## NiMoP2 (P63/mmc, hexagonal), (0001) facet, terminated by Ni over P
r²SCAN results
electron work function: 4.73 eV